Computed values

DFT-r2SCAN gives hexagonal Al3Zr4 (space group P6/mmm) an elongation of the Wulff shape of 1, an equilibrium morphology flatness of 1, an area fraction of the dominant facet family in the Wulff shape of 24.8 %, a Wulff-averaged surface energy of 1.95 J/m2, a formation energy of a 5 nm nanoparticle of -0.219 eV/atom and a degree of sphericity of the equilibrium crystal habit of 0.98.
DFT-r2SCAN predicts that tetragonal Y2La2O (space group P4/mmm) has an elongation of the Wulff shape of 1.04, an equilibrium morphology flatness of 1, an area fraction of the dominant facet family in the Wulff shape of 32 %, a Wulff-averaged surface energy of 0.973 J/m2, a formation energy of a 5 nm nanoparticle of -1.024 eV/atom and a degree of sphericity of the equilibrium crystal habit of 0.95.
r²SCAN+rVV10 predicts that Nd4Cu3Bi8 (space group P-4m2) has an elongation of the Wulff shape of 1, an equilibrium morphology flatness of 1.09, an area fraction of the dominant facet family in the Wulff shape of 40 %, a Wulff-averaged surface energy of 0.87 J/m2, a formation energy of a 5 nm nanoparticle of -0.447 eV/atom and a degree of sphericity of the equilibrium crystal habit of 0.95.
DFT-r2SCAN gives ZrPd6Au (space group P4/mmm) an elongation of the Wulff shape of 1.04, an equilibrium morphology flatness of 1, a Wulff-averaged surface energy of 1.63 J/m2, a formation energy of a 5 nm nanoparticle of -0.294 eV/atom and a degree of sphericity of the equilibrium crystal habit of 0.95.
DFT-r2SCAN predicts that Nb2Fe3Ga (space group P63/mmc) has an elongation of the Wulff shape of 1.04, an equilibrium morphology flatness of 1, an area fraction of the dominant facet family in the Wulff shape of 31 %, a Wulff-averaged surface energy of 2.46 J/m2, a formation energy of a 5 nm nanoparticle of 0.071 eV/atom and a degree of sphericity of the equilibrium crystal habit of 0.98.
DFT-r2SCAN predicts that rhombohedral Y2SiTe (space group R-3m) has an elongation of the Wulff shape of 1, an equilibrium morphology flatness of 1, an area fraction of the dominant facet family in the Wulff shape of 96 %, a Wulff-averaged surface energy of 0.688 J/m2, a formation energy of a 5 nm nanoparticle of -1.125 eV/atom and a degree of sphericity of the equilibrium crystal habit of 0.82.
r²SCAN+rVV10 gives Cu2GeTe3 (space group Imm2) an elongation of the Wulff shape of 1.05, an equilibrium morphology flatness of 1.05, a Wulff-averaged surface energy of 0.488 J/m2, a formation energy of a 5 nm nanoparticle of 0.005 eV/atom and a degree of sphericity of the equilibrium crystal habit of 0.95.
DFT-r2SCAN predicts that triclinic Al3Ca3N5 (space group P-1) has an elongation of the Wulff shape of 1.3, an equilibrium morphology flatness of 1.12, an area fraction of the dominant facet family in the Wulff shape of 19 %, a Wulff-averaged surface energy of 1.44 J/m2, a formation energy of a 5 nm nanoparticle of -1.243 eV/atom and a degree of sphericity of the equilibrium crystal habit of 0.92.
r²SCAN+rVV10 gives monoclinic SnCdAg2Se4 (space group Pm) an elongation of the Wulff shape of 1.05, an equilibrium morphology flatness of 1.25, an area fraction of the dominant facet family in the Wulff shape of 19 %, a Wulff-averaged surface energy of 0.389 J/m2, a formation energy of a 5 nm nanoparticle of -0.245 eV/atom and a degree of sphericity of the equilibrium crystal habit of 0.94.
r²SCAN+rVV10 predicts that orthorhombic Si2Se (space group Cmcm) has an elongation of the Wulff shape of 1.2, an equilibrium morphology flatness of 5.18, an area fraction of the dominant facet family in the Wulff shape of 76 %, a Wulff-averaged surface energy of 0.343 J/m2, a formation energy of a 5 nm nanoparticle of -0.097 eV/atom and a degree of sphericity of the equilibrium crystal habit of 0.57.
r²SCAN+rVV10 gives monoclinic Cu(NH3)2(C2N3)2 (space group P2_1/c) an elongation of the Wulff shape of 1.96, an equilibrium morphology flatness of 1.15, an area fraction of the dominant facet family in the Wulff shape of 38 %, a Wulff-averaged surface energy of 0.20 J/m2, a formation energy of a 5 nm nanoparticle of 0.055 eV/atom and a degree of sphericity of the equilibrium crystal habit of 0.82.
DFT-r2SCAN predicts that monoclinic WAlO4 (space group C2/m) has an elongation of the Wulff shape of 1.12, an equilibrium morphology flatness of 1.51, an area fraction of the dominant facet family in the Wulff shape of 36 %, a Wulff-averaged surface energy of 1.467 J/m2, a formation energy of a 5 nm nanoparticle of -2.583 eV/atom and a degree of sphericity of the equilibrium crystal habit of 0.89.